DFT results

cubic AlRu (space group Pm-3m), freestanding 1.56-nm-diameter nanowire oriented along the [111] direction, 74 atoms per repeat, as Al37Ru37, 300 K, current along the wire | DFT (r2SCAN) (remark: not checked against measurements; magnetic here, unlike the bulk, perhaps spuriously; functionals differ widely on its moments; the k-mesh may miscount a channel) | ballistic-limit conductance (chemical potential shift Δμ = -0.2 eV) 14.8 G₀ | ballistic-limit conductance (chemical potential shift Δμ = -0.1 eV) 14.8 G₀ | ballistic-limit conductance (chemical potential shift Δμ = +0.1 eV) 11.8 G₀ | ballistic-limit conductance (chemical potential shift Δμ = +0.2 eV) 12.6 G₀
cubic Al3Sc (space group Pm-3m), freestanding 0.78-nm-diameter nanowire oriented along the [111] direction, 20 atoms per repeat, as Al15Sc5, 300 K, current along the wire | DFT (r2SCAN) (remark: not checked against measurements; magnetic here, unlike the bulk, perhaps spuriously; another spin state competes) | ballistic conductance 1.52 G₀ | Sharvin conductance per unit cross section GSh/A 0.244 ×10¹⁵ S/m² | per-area ballistic conductance ratio (G/A)/(G/A)_bulk 0.446 | electrical conductivity normalized to the bulk value for the same constant relaxation time 0.131 | max(Gup, G_down)/G_total in the ballistic limit 62 %
tetragonal Si2W (space group I4/mmm), freestanding 0.77-nm-diameter nanowire oriented along the [001] direction, 27 atoms per repeat, as W9Si18, 300 K, current along the wire | PBEsol on rescaled r2SCAN geometries (remark: not checked against measurements; the k-mesh may miscount a channel; run without spin, though it may be magnetic) | ballistic conductance 8.40 G₀ | Sharvin conductance per unit cross section GSh/A 1.40 ×10¹⁵ S/m² | per-area ballistic conductance ratio (G/A)/(G/A)_bulk 9.31 | electrical conductivity normalized to the bulk value for the same constant relaxation time 5.92
TaP (space group I41md), free-standing 0.41 nm diameter [110] nanowire, 4 atoms per repeat, as Ta2P2, 300 K, current along the wire | PBEsol on rescaled r2SCAN geometries (remark: not checked against measurements) | ballistic-limit conductance (chemical potential shift Δμ = -0.2 eV) 2.25 G₀ | ballistic-limit conductance (chemical potential shift Δμ = -0.1 eV) 2.51 G₀ | ballistic-limit conductance (chemical potential shift Δμ = +0.1 eV) 2.00 G₀ | ballistic-limit conductance (chemical potential shift Δμ = +0.2 eV) 2.00 G₀
cubic AlIr (space group Pm-3m), freestanding 1.56-nm-diameter nanowire oriented along the [111] direction, 74 atoms per repeat, as Al37Ir37, 300 K, current along the wire | PBEsol + non-self-consistent spin-orbit coupling on rescaled r2SCAN geometries (remark: not checked against measurements; the k-mesh may miscount a channel) | ballistic-limit conductance (chemical potential shift Δμ = -0.2 eV) 6.69 G₀ | ballistic-limit conductance (chemical potential shift Δμ = -0.1 eV) 7.75 G₀ | ballistic-limit conductance (chemical potential shift Δμ = +0.1 eV) 5.17 G₀ | ballistic-limit conductance (chemical potential shift Δμ = +0.2 eV) 6.43 G₀
Al (space group Fm-3m), free-standing 1.51 nm diameter [100] nanowire, 45 atoms per repeat, 300 K, current along the wire | DFT (r2SCAN) (remark: not checked against measurements) | ballistic conductance 25.5 G₀ | Sharvin conductance per unit cross section GSh/A 1.10 ×10¹⁵ S/m² | per-area ballistic conductance ratio (G/A)/(G/A)_bulk 0.747 | electrical conductivity normalized to the bulk value for the same constant relaxation time 0.615
cubic Cu (space group Fm-3m), freestanding 0.48-nm-diameter nanowire oriented along the [111] direction, 10 atoms per repeat, 300 K, current along the wire | DFT (r2SCAN) (remark: not checked against measurements; partly reconstructed from the ideal cut) | ballistic-limit conductance (chemical potential shift Δμ = -0.2 eV) 2.94 G₀ | ballistic-limit conductance (chemical potential shift Δμ = -0.1 eV) 2.99 G₀ | ballistic-limit conductance (chemical potential shift Δμ = +0.1 eV) 3.00 G₀ | ballistic-limit conductance (chemical potential shift Δμ = +0.2 eV) 2.99 G₀
tetragonal MoSi2 (space group I4/mmm), freestanding 0.44-nm-diameter nanowire oriented along the [001] direction, 9 atoms per repeat, as Mo3Si6, 300 K, current along the wire | PBEsol on rescaled r2SCAN geometries (remark: not checked against measurements; partly reconstructed from the ideal cut) | ballistic-limit conductance (chemical potential shift Δμ = -0.2 eV) 2.43 G₀ | ballistic-limit conductance (chemical potential shift Δμ = -0.1 eV) 2.13 G₀ | ballistic-limit conductance (chemical potential shift Δμ = +0.1 eV) 1.51 G₀ | ballistic-limit conductance (chemical potential shift Δμ = +0.2 eV) 1.45 G₀